DFT results

clean (110) facet of W, reaction Ta(NtBu)(NMe2)3 → C10H26N4Ta* + H* (by C-H scission; Ta(NtBu)(NMe2)3 = (tert-butylimido)tris(dimethylamido)tantalum) at a full inhibitor layer of aniline (bound by aniline → C6H6N* + ½ H2; 2.7 per nm²), A = 1.48 nm² per cell / r2SCAN+rVV10 (remark: an unconfirmed saddle; the inhibitors move aside, over an unknown barrier) / Bader charge of the reacting W atom at the transition state: 0.16 e / Bader charge of the reacting C atom at the transition state: 0.47 e / Bader charge of the reacting H atom at the transition state: -0.34 e